1. Mg₂Cr₂Fe₄B₇C in Fmmm, close pair: DFT (PBEsol) mean density of states in a window of roughly ±0.4 eV centred on EF 0.520 states/eV per atom, spin polarization near the Fermi level -6.86 %, net spin magnetic moment per cell 8.326 μB, max. atomic spin moment ms 1.056 μB, defect pairing energy (negative when pairing is favourable) 0.470 eV
2. SrCa₇Ni₄ in P1: PET-OMat-S (machine-learned potential) formation energy per atom -0.12 eV/atom
3. Zr₃TiNi₄In₂Sb₂ in C2: r²SCAN+rVV10 (remark: doubtful) mh* (harmonic average over directions) 1.162 mₑ
4. MgLa₂RhO₆ (0 1 0) surface in P2₁/c, 11.2 Å film: DFT (PBEsol) mean density of states in a window of roughly ±0.2 eV centred on EF 0.500 states/eV per atom, spin polarization near the Fermi level -67.03 %, max. atomic spin moment ms 0.528 μB